According to PET-OMat-S (machine-learned potential), the (010) facet of Co₂Hf₃Ge₄ (C2/m, no. 12) (7.9 Å thick layer) has a surface formation energy of 1.5 J m-2.
At the DFT (LDA) level, Ge substituting for O in NiO (R-3m) (1 in 32) shows a net spin magnetisation per cell of 0.000 Bohr magnetons and a max. atomic spin moment ms of 1.243 Bohr magnetons.